First-principles data

Q: What does r2SCAN+rVV10 with HSE06 band edges give for a trigonal Ho<sub>2</sub>O<sub>2</sub>Se(01-11)/tetragonal CaHCl(001) stack (remark: 4f levels left out)?
A: The valence band offset (Ho<sub>2</sub>O<sub>2</sub>Se relative to CaHCl) is 1.94 eV and the conduction band offset (Ho<sub>2</sub>O<sub>2</sub>Se relative to CaHCl) is -0.0209 eV.

Q: What does r2SCAN+rVV10 give for hcp Er(0001) on a t-HfO<sub>2</sub>(101) substrate (remark: this method failed a lab check: work of separation)?
A: The separation work is 2.40 J/m2.

Task: estimate the r2SCAN+rVV10 result for tetragonal Mo<sub>2</sub>N(001) on a tetragonal CdZnTe<sub>2</sub>(001) [zincblende (100)] substrate, lattice match 3.
Answer: shortest interfacial contact distance 2.73 Å and interface dipole (ID) -0.743 eV

Task: estimate the r2SCAN+rVV10 with HSE06 band edges result for a tetragonal InGaSb<sub>2</sub>(100) [zincblende (110)]/tetragonal Na<sub>2</sub>HgO<sub>2</sub>(001) stack.
Answer: valence band offset (InGaSb<sub>2</sub> relative to Na<sub>2</sub>HgO<sub>2</sub>) 0.482 eV and conduction band offset (InGaSb<sub>2</sub> relative to Na<sub>2</sub>HgO<sub>2</sub>) -2.20 eV

Q: What does r2SCAN meta-GGA give for the Pt<sub>3</sub>La/amorphous Al<sub>2</sub>O<sub>3</sub> interface (remark: a learned potential made the glass; this method failed a lab check: effective work function on HfO₂)?
A: The gate electrode EWF is 4.21 eV.

Q: What does r2SCAN+rVV10 give for body-centered cubic Mo(110) on a cubic SiGe(110) substrate (remark: this method failed a lab check: work of separation)?
A: The separation work is 3.73 J/m2.

Task: estimate the r2SCAN+rVV10 result for a bilayer with Mg(OH)<sub>2</sub> on top of WSTe.
Answer: adhesion energy 15.2 meV Å⁻², interlayer spacing 2.72 Å and interfacial dipole shift -0.140 eV

Q: What does r2SCAN+rVV10 give for I4/mcm Mo2B(001) on P4/nmm SnO(001)?
A: The shortest interfacial contact distance is 2.69 Å and the interface dipole (ID) is 1.26 eV.

Task: estimate the r2SCAN+rVV10 with HSE06 band edges result for a GaSe(0001) [P6<sub>3</sub>/mmc]/tetragonal CuInS<sub>2</sub>(101) stack.
Answer: valence band offset (GaSe relative to CuInS<sub>2</sub>) 0.366 eV and conduction band offset (GaSe relative to CuInS<sub>2</sub>) 0.971 eV

Task: estimate the r2SCAN+rVV10 result for body-centered cubic Ta(110) on a tetragonal Ga<sub>2</sub>AsP(100) [zincblende (110)] substrate (remark: this method failed a lab check: work of separation).
Answer: separation work 2.96 J/m2

Task: estimate the r2SCAN+rVV10 result for Fm-3m Al(100) on Fm-3m NbC(100).
Answer: separation work 1.66 J/m2, shortest interfacial contact distance 2.20 Å and contact potential difference Φ(Al) − Φ(NbC) 0.675 eV

Q: What does r2SCAN+rVV10 give for P4/mmm FeNi(100) on P63/mmc CrSb(10-10), fit 2?
A: The separation work is 2.62 J/m2, the shortest interfacial contact distance is 2.37 Å and the contact potential difference Φ(FeNi) − Φ(CrSb) is -0.560 eV.

Q: What does r2SCAN+rVV10 with HSE06 band edges give for I-42d AgGaTe2(110) on Pnma BiCuS2(100)?
A: The valence band offset (AgGaTe<sub>2</sub> relative to BiCuS<sub>2</sub>) is 0.0237 eV and the conduction band offset (AgGaTe<sub>2</sub> relative to BiCuS<sub>2</sub>) is -0.120 eV.

Task: estimate the r2SCAN+rVV10 result for cubic CaTe(100) on a tetragonal AgTcO<sub>4</sub>(112) substrate.
Answer: separation work 0.648 J/m2, shortest interfacial contact distance 2.31 Å and interface dipole (ID) -0.964 eV

Q: What does r2SCAN+rVV10 give for monoclinic ZrTe<sub>3</sub>(001) on a cubic MgAl<sub>2</sub>O<sub>4</sub>(110) substrate (remark: this method failed a lab check: work of separation)?
A: The separation work is 0.425 J/m2.

Q: What does r2SCAN+rVV10 give for face-centered cubic Al(100) on a cubic CsPbCl<sub>3</sub>(100) substrate (remark: this method failed a lab check: work of separation)?
A: The separation work is 0.348 J/m2.

Q: What does r2SCAN meta-GGA give for Y5Pb3 (P63/mcm)?
A: The V/N is 29.4 Å3/atom.

Q: What does r2SCAN+rVV10 with HSE06 band edges give for a trigonal BaMg<sub>2</sub>P<sub>2</sub>(0001)/orthorhombic SiSe<sub>2</sub>(100) stack, lattice match 2?
A: The valence band offset (BaMg<sub>2</sub>P<sub>2</sub> relative to SiSe<sub>2</sub>) is 2.07 eV and the conduction band offset (BaMg<sub>2</sub>P<sub>2</sub> relative to SiSe<sub>2</sub>) is 1.17 eV.

Q: What does r2SCAN+rVV10 give for P63/mmc MoTe2(0001) on Cmcm InBr(010), fit 2?
A: The separation work is 0.336 J/m2, the shortest interfacial contact distance is 3.61 Å and the interface dipole (ID) is 0.0395 eV.

Task: estimate the r2SCAN+rVV10 with HSE06 band edges result for the cubic ScPt<sub>3</sub>(110)/cubic BP(110) interface (remark: this method failed a lab check: a barrier's change between two metals on one substrate).
Answer: electron injection barrier 1.41 eV and hole injection barrier 0.543 eV

Task: estimate the r2SCAN meta-GGA result for Au<sub>4</sub>EuSi<sub>2</sub> (#65).
Answer: magnetization M 0.00 μ_B/atom

Q: What does r2SCAN meta-GGA give for InZnAsTe (#160)?
A: The heat of formation is -0.47 eV per atom.

Q: What does DFT (PBEsol) give for Nb<sub>2</sub>LiO<sub>5</sub> (#63) (compare: mixture)?
A: The GGA-PBEsol atomic volume is 12.40 Å3/atom and the PBEsol formation enthalpy ΔH<sub>f</sub> at 0 K is -2.590 eV per atom.

Q: What does r2SCAN+rVV10 give for body-centered cubic Nb(111) on an orthorhombic BaCu<sub>2</sub>S<sub>2</sub>(001) substrate?
A: The shortest interfacial contact distance is 2.46 Å and the interface dipole (ID) is -1.36 eV.

Task: estimate the r2SCAN+rVV10 result for ζ-Fe2N-type V<sub>2</sub>C(110) on a face-centered cubic Al(111) substrate.
Answer: separation work 4.01 J/m2, shortest interfacial contact distance 2.51 Å and contact potential difference Φ(V<sub>2</sub>C) − Φ(Al) -0.306 eV

Task: estimate the r2SCAN+rVV10 result for Cd(0001) deposited on N-terminated TaN(11−21) (ε-TaN structure).
Answer: ideal work of separation (W<sub>sep</sub>) 1.28 J/m2, adhesion energy W<sub>ad</sub> (capped at twice the metal's surface energy) 0.919 J/m2, Young contact angle θ<sub>Y</sub> 0 degrees and interfacial separation 2.06 Å

Q: What does r2SCAN+rVV10 with HSE06 band edges give for the 3C-Ag(110)/orthorhombic inverse perovskite Sr<sub>3</sub>SiO(100) interface (remark: this method failed a lab check: a barrier's change between two metals on one substrate)?
A: The electron injection barrier is 0.722 eV and the hole injection barrier is -0.0386 eV.

Task: estimate the r2SCAN+rVV10 result for Mn5Si3-type Ti<sub>5</sub>Si<sub>3</sub>(10-10) on an orthorhombic NiSi(111) substrate.
Answer: separation work 4.46 J/m2, shortest interfacial contact distance 2.21 Å and contact potential difference Φ(Ti<sub>5</sub>Si<sub>3</sub>) − Φ(NiSi) -0.841 eV

Task: estimate the r2SCAN+rVV10 with HSE06 band edges result for the cubic TiN(100)/tetragonal K<sub>2</sub>UO<sub>4</sub>(001) interface (remark: this method failed a lab check: a barrier's change between two metals on one substrate).
Answer: electron injection barrier 0.691 eV and hole injection barrier 2.59 eV

Q: What does HSE06 + SOC give for the interface of InAs<sub>1−x</sub>Sb<sub>x</sub> (x = 0.4375) with AlSb grown on AlSb(001) (remark: a layer has next to no gap)?
A: The conduction band offset (AlSb relative to InAs<sub>0.5625</sub>Sb<sub>0.4375</sub>) is 1.25 eV, the valence band offset (InAs<sub>0.5625</sub>Sb<sub>0.4375</sub> relative to AlSb) is 0.251 eV, the computed E<sub>g</sub>(InAs<sub>0.5625</sub>Sb<sub>0.4375</sub>) is 0.0378 eV and the computed E<sub>g</sub>(AlSb) is 1.54 eV.

Task: estimate the r2SCAN meta-GGA result for AlOF (aluminum oxyfluoride) (#59).
Answer: theoretical density 3.39 g cm⁻³, energy relative to competing phases 66 meV atom⁻¹ and atomization energy per atom 5.93 eV per atom

Task: estimate the r2SCAN+rVV10 result for Ru(0001) on N-ended TaN(10−12) (tungsten carbide structure).
Answer: ideal work of separation (W<sub>sep</sub>) 3.07 J/m2, adhesion energy W<sub>ad</sub> (capped at twice the metal's surface energy) 3.07 J/m2, Young contact angle θ<sub>Y</sub> 93.1 degrees and interfacial separation 1.57 Å